orthorhombic Sc3As2 [Pnma], substitutional P on the As site (P_{As}) (7-fold site), 1 of 16 replaced / DFT (r2SCAN) / density of states within about 0.4 eV of the Fermi energy: 0.722 states/eV per atom
GdCuCd [P-62m], (10-10) surface, 19.2 Å film / hybrid DFT (HSE06) / net spin moment: 2.63 μ_B/atom